First-principles data

Formula  Case  Functional  Remark  Result
clean monoclinic ZrO2(-111) surface  surface O atom (bonded to H and 2 Zr; donating an H bond to S; 0.1 Å above the adsorbate-free surface's top heavy atom) beside reacted BuSH (split into C4H9S (on Zr) and H (on O)), coverage 0.75 per nm²  r2SCAN+rVV10  other products may be lower  bond length O-H 0.97 Å; shortest bond length O-Zr 2.16 Å; longest bond length O-Zr 2.19 Å; hydrogen-bond length from H to its acceptor (donated to S) 2.44 Å
α-cristobalite SiO2(101) slab with single (Q3) silanols at a coverage of 4.9 nm⁻²  surface O atom (bonded to H and Si, and to Mg of the adsorbate; 0.5 Å below the adsorbate-free surface's top heavy atom) beside the adsorbed product of the step O-Mg(EtCp)* + O3 → O-Mg(EtCpO3)* (earlier: Mg(EtCp)2 binds at O-H and loses EtCp as EtCpH), coverage 0.61 per nm²  r2SCAN+rVV10  the product may have lower forms  bond length O-H 1.02 Å; bond length O-Si 1.65 Å; bond length O-Mg (to the adsorbate) 2.19 Å
hydroxylated anatase TiO2(001) at a terminal OH coverage of 4.7 nm⁻²  O atom (in C2H7O3Ti; bonded to H and Ti; accepting an H bond from O, donating an H bond to O) of the adsorbed product of the step O-Ti(OMe)3* + H2O → O-Ti(OH)(OMe)2* + MeOH (earlier: Ti(OMe)4 monomer binds at O-H and loses OMe as MeOH), coverage 0.78 per nm²  r2SCAN+rVV10  the real surface's full reconstruction is left out; the product may have lower forms  bond length O-H 0.97 Å; bond length O-Ti 1.84 Å; hydrogen-bond length from H to its acceptor (accepted from O) 1.83 Å; hydrogen-bond length from H to its acceptor (donated to O) 1.98 Å; height above the adsorbate-free surface's top heavy atom 1.4 Å
hydroxyl-covered monoclinic HfO2(001) with a bridging OH density of 7.6 × 10¹⁴ cm⁻²  surface O atom (bonded to H and 2 Hf; donating an H bond to O; 0.3 Å below the adsorbate-free surface's top heavy atom) beside the adsorbed product of the step O-H* + O-HfCl3* → (O)2HfCl2* + HCl (earlier: HfCl4 binds at O-H and loses Cl as HCl), coverage 0.95 per nm²  r2SCAN+rVV10  the product may have lower forms  bond length O-H 1.00 Å; shortest bond length O-Hf 2.10 Å; longest bond length O-Hf 2.12 Å; hydrogen-bond length from H to its acceptor (donated to O) 1.67 Å
bare Al(111) surface  O atom (in OH; bonded to H, and to 2 Al of the surface) of the adsorbed product of the step H2O → OH* + H* (H2O dissociates at a bond to H), coverage 0.91 per nm²  r2SCAN+rVV10  the product may have lower forms  bond length O-H 1.00 Å; bond length O-Al (to the surface) 1.88 Å; height above the adsorbate-free surface's top heavy atom 1.2 Å
hydroxylated (0001) surface of α-Al2O3 with a bridging OH density of 15.3 nm⁻²  surface O atom (bonded to H and Al, and to Ga of the adsorbate; donating 2 H bonds to O; 0.2 Å above the adsorbate-free surface's top heavy atom) beside intact adsorbed GaBr3, coverage 0.73 per nm²  r2SCAN+rVV10  -  bond length O-H 0.99 Å; bond length O-Al 1.94 Å; bond length O-Ga (to the adsorbate) 1.92 Å; shortest hydrogen-bond length from H to its acceptor (donated to O) 1.94 Å
bare w-ZnO(10-10)  surface O atom (bonded to H and 3 Zn; donating an H bond to S; 0.1 Å below the adsorbate-free surface's top heavy atom) beside reacted EtSH (split into C2H5S (on Zn) and H (on O)), coverage 0.75 per nm²  r2SCAN+rVV10  other products may be lower  bond length O-H 1.01 Å; shortest bond length O-Zn 1.92 Å; longest bond length O-Zn 2.04 Å; hydrogen-bond length from H to its acceptor (donated to S) 2.05 Å
amorphous Si2N2O terminated with 1.7 NH2, 3.4 OH and 3.4 NH per nm²  surface O atom (bonded to H and Si, and to Hf of the adsorbate; donating an H bond to O; 1.1 Å below the adsorbate-free surface's top heavy atom) beside intact adsorbed Hf(NMe2)4, coverage 0.85 per nm²  r2SCAN+rVV10  one small patch, and a learned potential made the glass; the surface is metastable, as it has a lower form  bond length O-H 0.98 Å; bond length O-Si 1.69 Å; bond length O-Hf (to the adsorbate) 2.69 Å; hydrogen-bond length from H to its acceptor (donated to O) 1.75 Å